At the optB88-vdW//rev-vdW-DF2 level, N(CH3)2(ads) on RuAl(110), mixed Al–Ru termination (1.01 nm² cell) (remark: not checked against measurements) shows an adlayer energy of formation normalized per adsorbate, 1.0 adsorbates per nm², reference gases CH4, NH3 and H2 of 1.21 eV, an adlayer energy of formation normalized per adsorbate, 2.0 adsorbates per nm², reference gases CH4, NH3 and H2 of 1.21 eV, an adlayer energy of formation normalized per adsorbate, 3.0 adsorbates per nm², reference gases CH4, NH3 and H2 of 1.23 eV, an adlayer energy of formation normalized per adsorbate, 3.9 adsorbates per nm², reference gases CH4, NH3 and H2 of 1.23 eV, an adlayer energy of formation normalized per adsorbate, 4.9 adsorbates per nm², reference gases CH4, NH3 and H2 of 1.35 eV and an adlayer energy of formation normalized per adsorbate, 5.9 adsorbates per nm², reference gases CH4, NH3 and H2 of 1.70 eV.